Calculated properties

crystal, system, theory, remark, result
borosilicate glass with an atomic ratio B:Si = 4:15 (modeled as Si30B8O72), "reaction B-O + HCl → B-Cl + H-O of one molecule with one B-O bond, for cleavage of one typical 1.36 Å bond between the B under attack (bound to 3 O) and the departing O (bound to 1 B and 1 Si, bond angle 143°)", transition-state theory on r2SCAN+rVV10, not checked against measurements; the glass is a bond-switching model; the highest of 2 saddles; no tunnelling or back reaction, "log10 prefactor (s⁻¹, incl. ZPE term, 25 °C) 13.0; log10 rate coefficient (s⁻¹, molecule already at the bond, 400 °C) 4.6; lg r at 400 °C (reaction frequency r per bond in s⁻¹, gas uptake equilibrated at 1 bar) -2.0; log10 prefactor (s⁻¹, incl. ZPE term, 400 °C) 12.6; log10 rate coefficient (s⁻¹, molecule already at the bond, 900 °C) 7.8; lg r at 900 °C (reaction frequency r per bond in s⁻¹, gas uptake equilibrated at 1 bar) 1.2"
amorphous SiCN:H with a hydrogen content of 21 at.% (simulation cell Si46N32C26H28), "reaction Si-H + HBr → Si-Br + H2 of one molecule with one Si-H bond, single site chosen for low TS energy, bond length: 1.49 Å, attacked Si coordination: 1 H + 3 C, leaving H coordination: 1 Si", transition-state theory on r2SCAN+rVV10, not checked against measurements; the glass is a bond-switching model; no tunnelling or back reaction, "log10 prefactor (s⁻¹, incl. ZPE term, 25 °C) 13.1; log10 prefactor (s⁻¹, incl. ZPE term, 400 °C) 13.1; log10 prefactor (s⁻¹, incl. ZPE term, 900 °C) 13.1"
amorphous HfSiO4, "reaction Si-O + CH3OH → Si-OCH3 + H-O of one molecule with one Si-O bond, at one 1.62 Å bond picked as typical, with the attacked Si bonded to 4 O, and the leaving O to 2 Si at an angle of 133° to the bond", transition-state theory on r2SCAN+rVV10, not checked against measurements; a learned potential made the glass; no tunnelling or back reaction, "log10 prefactor (s⁻¹, incl. ZPE term, 25 °C) 15.1; log10 prefactor (s⁻¹, incl. ZPE term, 400 °C) 13.9; log10 prefactor (s⁻¹, incl. ZPE term, 900 °C) 13.6"
hydrogen-free a-SiOC containing 9 at.% carbon (Si42C10O64 cell), "reaction Si-O + HBr → Si-Br + H-O of one molecule with one Si-O bond, a single typical 1.66 Å bond between the attacked Si (bound to 3 O, 1 C) and the leaving O (bound to 2 Si, bond angle 129°)", transition-state theory on r2SCAN+rVV10, "not checked against measurements; the glass is a bond-switching model; rough, as the saddle's unstable mode wasn't resolved; the attacked bond doesn't fully break; no tunnelling or back reaction", "log10 prefactor (s⁻¹, incl. ZPE term, 900 °C) 11.2"
amorphous InGaZnO4, "reaction Zn-O + H2 → Zn-H + H-O of one molecule with one Zn-O bond, at one 1.99 Å bond picked for a low product, with the attacked Zn bonded to 4 O, and the leaving O to 1 Ga, 1 Zn and 1 In at angles of 100° and 116° to the bond", transition-state theory on r2SCAN+rVV10, not checked against measurements; a learned potential made the glass; other bonds change too; reducing the cations instead may be far more favourable; no tunnelling or back reaction, "log10 prefactor (s⁻¹, incl. ZPE term, 25 °C) 13.3; log10 prefactor (s⁻¹, incl. ZPE term, 400 °C) 13.4; log10 prefactor (s⁻¹, incl. ZPE term, 900 °C) 13.4"
amorphous LaAlO3, "reaction La-O + CH3OH → La-OCH3 + H-O of one molecule with one La-O bond, at one 2.68 Å bond picked as typical, with the attacked La bonded to 6 O, and the leaving O to 1 Al and 3 La at angles of 92°, 100° and 141° to the bond", transition-state theory on r2SCAN+rVV10, not checked against measurements; a learned potential made the glass; other bonds change too; the attacked bond doesn't fully break; no tunnelling or back reaction, "log10 prefactor (s⁻¹, incl. ZPE term, 25 °C) 15.5; log10 prefactor (s⁻¹, incl. ZPE term, 400 °C) 14.3; log10 prefactor (s⁻¹, incl. ZPE term, 900 °C) 14.0"
vitreous Ga2O3, "reaction Ga-O + NH3 → Ga-NH2 + H-O of one molecule with one Ga-O bond, for one 1.78 Å Ga–O bond chosen for its low-energy transition state, attacked Ga coordinated by 4 O, leaving O by 2 Ga, Ga–O–Ga angle 140°", transition-state theory on r2SCAN+rVV10, not checked against measurements; a learned potential made the glass; other bonds change too; the attacked bond doesn't fully break; no tunnelling or back reaction, "log10 prefactor (s⁻¹, incl. ZPE term, 25 °C) 15.3; log10 prefactor (s⁻¹, incl. ZPE term, 400 °C) 14.1; log10 prefactor (s⁻¹, incl. ZPE term, 900 °C) 13.7"
vitreous GeS2, "reaction S-S + CH3OH → S-OCH3 + H-S of one molecule with one S-S bond, one bond chosen as typical (2.05 Å), attacked S coordinated by 1 S and 1 Ge, leaving S by 1 S and 1 Ge, angle to the bond 101°", transition-state theory on r2SCAN+rVV10, not checked against measurements; a learned potential made the glass; the highest of 2 saddles; no tunnelling or back reaction, "log10 prefactor (s⁻¹, incl. ZPE term, 900 °C) 13.3"
borophosphosilicate glass (BPSG) with 3 B and 2 P atoms per 14 Si atoms (Si28B6P4O75 cell), "reaction Si-O + HBr → Si-Br + H-O of one molecule with one Si-O bond, at one 1.62 Å bond in a linkage with Si–O–B angle 123°, chosen for a low saddle-point energy, nearest neighbours 4 O for the attacked Si and 1 B plus 1 Si for the leaving O", transition-state theory on r2SCAN+rVV10, "not checked against measurements; the glass is a bond-switching model; rough, as the saddle's unstable mode wasn't resolved; a higher saddle may lie on the way; no tunnelling or back reaction", "log10 prefactor (s⁻¹, incl. ZPE term, 25 °C) 10.3; log10 rate coefficient (s⁻¹, molecule already at the bond, 400 °C) 3.2; lg r at 400 °C (reaction frequency r per bond in s⁻¹, gas uptake equilibrated at 1 bar) -1.7; log10 prefactor (s⁻¹, incl. ZPE term, 400 °C) 11.1; log10 rate coefficient (s⁻¹, molecule already at the bond, 900 °C) 6.8; lg r at 900 °C (reaction frequency r per bond in s⁻¹, gas uptake equilibrated at 1 bar) 1.2"
"amorphous SiO2 of ordinary density, built by bond switching", "reaction Si-O + HBr → Si-Br + H-O of one molecule with one Si-O bond, at one 1.6 Å bond picked as typical, with the attacked Si bonded to 4 O, and the leaving O to 2 Si at an angle of 155° to the bond", transition-state theory on r2SCAN+rVV10, not checked against measurements; the glass is a bond-switching model; the attacked bond doesn't fully break; no tunnelling or back reaction, "log10 prefactor (s⁻¹, incl. ZPE term, 25 °C) 11.1; log10 rate coefficient (s⁻¹, molecule already at the bond, 400 °C) 1.1; lg r at 400 °C (reaction frequency r per bond in s⁻¹, gas uptake equilibrated at 1 bar) -10.0; log10 prefactor (s⁻¹, incl. ZPE term, 400 °C) 11.7; log10 rate coefficient (s⁻¹, molecule already at the bond, 900 °C) 5.8; lg r at 900 °C (reaction frequency r per bond in s⁻¹, gas uptake equilibrated at 1 bar) -3.6"
Si40C44H60 model of a-SiC:H at 42 at% H, "reaction Si-CH3 + H2S → Si-SH + CH4 of one molecule with one Si-CH3 bond, for one 1.89 Å Si–C bond giving a low product, where the attacked Si has 4 C nearest neighbours and the leaving C has 3 H and 1 Si at 104°, 109° and 122° to the bond", transition-state theory on r2SCAN+rVV10, not checked against measurements; the glass is a bond-switching model; the highest of 2 saddles; no tunnelling or back reaction, "log10 prefactor (s⁻¹, incl. ZPE term, 900 °C) 12.6"
OSG (SiCOH) with one methyl group per three Si atoms (modeled as Si30C10O55H30), "reaction Si-O + CH3OH → Si-OCH3 + H-O of one molecule with one Si-O bond, at a typical Si–O–Si linkage of 136°, breaking bond 1.62 Å, target Si bonded to 4 O, leaving O to 2 Si", transition-state theory on r2SCAN+rVV10, not checked against measurements; the glass is a bond-switching model; the highest of 2 saddles; no tunnelling or back reaction, "log10 prefactor (s⁻¹, incl. ZPE term, 25 °C) 13.8; log10 rate coefficient (s⁻¹, molecule already at the bond, 400 °C) 1.3; lg r at 400 °C (reaction frequency r per bond in s⁻¹, gas uptake equilibrated at 1 bar) -7.6; log10 prefactor (s⁻¹, incl. ZPE term, 400 °C) 12.7; log10 rate coefficient (s⁻¹, molecule already at the bond, 900 °C) 5.8; lg r at 900 °C (reaction frequency r per bond in s⁻¹, gas uptake equilibrated at 1 bar) -2.7"